DFT results

cleavage of hydrogen from surface-bound AlH(CH3)2, with Al(CH3)2 and H both staying adsorbed, on Al3Ti(110) terminated by aluminum was studied in r2SCAN+rVV10//rev-vdW-DF2 (remark: the same calculation in rev-vdW-DF2 missed its lab check), where its forward activation barrier from the adsorbed reactant equals 0.47 eV and its TS energy vs. gas-phase reactant equals -1.23 eV.
the Ruddlesden-Popper phase Sr2TiO4 ((001) film at +1% biaxial strain, space group I4/mmm, the ideal Ruddlesden-Popper cell's axes a ≤ b) was studied in r2SCAN+rVV10 (remark: this method missed its lab check; r2SCAN+rVV10 missed a lab check of how strain shifts anatase's soft mode), where its frequency of the soft mode polarized along a equals 110 cm⁻¹, its soft TO mode frequency for E ∥ b equals 110 cm⁻¹, its soft-mode frequency along the c axis equals 221 cm⁻¹, its soft-mode share of the a-axis lattice permittivity equals 0.92, its soft-mode share of the b-axis lattice permittivity equals 0.92 and its fraction of the c-axis ionic permittivity due to the soft mode equals 0.29.